DFT results

| Formula | Space group | System | Functional | Remark | Result |
|---|---|---|---|---|---|
| the reaction SiClN(CH3)2* → SiN(CH3)2* + Cl* on Si-terminated MnP-type RhSi(011) (axes b < a < c) | - | - | rev-vdW-DF2 | not checked against measurements | reaction energy (each species adsorbed separately) 0.35 eV |
| NiAl (nickel monoaluminide) | Pm$\bar{3}$m | vacancy-mediated Li diffusion, substituting for Ni, as a complex with a vacant Ni site | DFT (r2SCAN) | - | Bader charge of Li (in the lowest state) 0.81 e; magnetic moment of Li (in the lowest state) 0.0 μB; relaxation volume (in the lowest state) -0.4 Å³; shortest Li-Al distance (in the lowest state) 2.51 Å; shortest Li-Ni distance (in the lowest state) 2.84 Å |